WReS4 in P-6m2
functional: rev-vdW-DF2
volume: 18 Å³ per atom

Sn5STe4 in I4/mmm, +1% biaxial strain in the (001) plane
functional: DFT-PBE
volume: 32 Å³ per atom